Compound & System & Functional & Remark & Thermodynamic transition level ε(+2/+1) relative to the valence band maximum of amorphous Al2SiO5 [eV] & EC − Et (+2/+1, a-Al2SiO5) [eV] \\
\hline
N vacancy close to the GaN(0001)/Al2SiO5 interface & d = 0.8 Å from interface 2 into GaN, (000-1) N-face of GaN abutting Al2SiO5, NN: 3 Ga + 1 Si & HSE06 hybrid DFT & one site in one model; a metastable level; includes a wider rearrangement of the stack; this method missed its lab check & 1.65 & 4.06 \\